Within PBEsol+DMFT, the iron aluminum silicide Fe2AlSi (Fm-3m, No. 225) is found to have a theoretical energy gap of 0.00 eV.
GeTiO4 (Cc) (-1% biaxial strain in the (100) plane) was studied in HSE12, where its theoretical energy gap equals 6.87 eV.
intermetallic ScAgSn (P-6m2, No. 187) (lattice fixed to that of ScAgGa) was studied in PBEsol, where its theoretical energy gap equals 0.00 eV.
KRb3Cl4F4 (Amm2, No. 38) (strained +5.4% in shear between [001] and [100]) was studied in HSE06, where its theoretical energy gap equals 4.71 eV.
Within HSE06, InBP2 (R3m) is found to have a theoretical energy gap of 0.62 eV.
GdAgTe2 (P-421m) was studied in HSE06, where its theoretical energy gap equals 1.57 eV.
Within GW (G0W0 from r2SCAN), BeCuAgGeS4 (I-4, No. 82) is found to have a theoretical energy gap of 1.58 eV.
In the lab, MgTe (phase not stated) shows a band gap of 3.6 eV. Within RS-DDH, the magnesium telluride MgTe (Cmc2_1, No. 36) is found to have a theoretical energy gap of 3.69 eV.
the tungsten zirconium germanide WZrGe2 (P-6m2, No. 187) (lattice fixed to that of WTiGe2) was studied in HSE06, where its theoretical energy gap equals 0.00 eV.
Within r²SCAN, the lanthanum copper selenide LaCuSe2 (R-3m, No. 166) is found to have a theoretical energy gap of 2.22 eV.
Experimentally, Al0.5In0.5N (alloy, wurtzite, P63mc) has an optical gap of 2.56 eV (film, sputtered on sapphire, degenerate n-type 10^20-10^21 cm-3, Burstein-Moss shifted). the indium aluminum nitride InAlN2 (R-3m, No. 166) (ε_biax = +0.8% in the (11-20) plane) was studied in DSH, where its theoretical energy gap equals 2.99 eV.
Within HSEsol, intermetallic ScAuAg (I4mm, No. 107) is found to have a theoretical energy gap of 0.00 eV.
the bismuth fluoride BiF3 (Cmcm, No. 63) was studied in B3PW91, where its theoretical energy gap equals 6.80 eV.
In the lab, unstrained CdSiAs2 (chalcopyrite, I-42d) shows a band gap of 1.51 eV. Within HISS, chalcopyrite CdSiAs2 (I-42d, No. 122) (ε_biax = -1% in the (100) plane) is found to have a theoretical energy gap of 1.93 eV.
Within HSE06, CuGe2Sb3 (Imm2, No. 44) is found to have a theoretical energy gap of 0.00 eV.
the tantalum cobalt germanide TaCoGe (P4/nmm, No. 129) was studied in HISS, where its theoretical energy gap equals 0.00 eV.
HfIr2Cu (P4/mmm) was studied in HSE06, where its theoretical energy gap equals 0.00 eV.
Experiment gives BaO (Fm-3m) a band gap of 3.8 eV. Within HSE06, rock-salt BaO (Fm-3m) is found to have a theoretical energy gap of 3.34 eV.
TiW2TaSi4 (Pmm2) was studied in HSE06, where its theoretical energy gap equals 0.00 eV.
intermetallic PdNiAgIn2 (P3m1, No. 156) was studied in PBEsol, where its theoretical energy gap equals 0.00 eV.
Within HSE06, the strontium yttrium gold oxide Sr2YAuO6 (Fm-3m, No. 225) (lattice fixed to that of Ba2YAuO6) is found to have a theoretical energy gap of 3.31 eV.
CdBe3Te4 (R3m) was studied in revM06, where its theoretical energy gap equals 3.37 eV.
the magnesium mercury zinc oxide Mg2HgZn2O5 (R3m, No. 160) (at 12 GPa) was studied in HSE06, where its theoretical energy gap equals 1.30 eV.
intermetallic CoPdNi4 (Cmmm, No. 65) (ε_biax = +0.75% in the (001) plane) was studied in HISS (remark: doubtful: it relaxed to a cell whose proportions differ from the given one's by over 8%), where its theoretical energy gap equals 0.00 eV.
the cesium cadmium arsenide CsCdAs (P4/nmm, No. 129) was studied in GW (G0W0 from HSE06), where its theoretical energy gap equals 0.98 eV.
Within HSEsol, the titanium platinum sulfide TiPt3S8 (P-3m1, No. 164) is found to have a theoretical energy gap of 0.61 eV.
intermetallic Ga4Sn (C2/m, No. 12) was studied in HSE06, where its theoretical energy gap equals 0.00 eV.
Within mBEEF, the yttrium copper phosphide YCu3P (I4mm, No. 107) is found to have a theoretical energy gap of 0.00 eV.
the calcium copper phosphide CaCu2P (I-4m2, No. 119) was studied in LDA, where its theoretical energy gap equals 0.00 eV.
CsLiSeO4 (F-43m) was studied in HSE06, where its theoretical energy gap equals 6.14 eV.
Within HSE06+D3(BJ), Hf2Se3Te (P3m1, No. 156) (under uniaxial strain of -2.25% in the [1-100] direction, other dimensions fixed) is found to have a theoretical energy gap of 0.00 eV.
Within PBEsol, YSc3As3S (Amm2) is found to have a theoretical energy gap of 0.00 eV.